First-principles data

## a-HfO$_2$ (6.7 OH/nm²), reaction O-H* + HfCl4 → O-HfCl3* + HCl at a full inhibitor layer of p-toluidine (bound by toluidine + OH* → C7H8N* + H2O; 4.2 per nm²), 1.19 nm² supercell
optB88-vdW//r2SCAN+rVV10 results
remark: not checked against measurements; an unconfirmed saddle; one patch of a glass that a learned potential made; other bonds change too
transition-state energy (relative to the separated reactants): 1.45 eV
activation barrier (from the adsorbed state): 1.98 eV
shift of the transition-state energy by the inhibitor (inhibited less uninhibited surface, each at its best site): 2.94 eV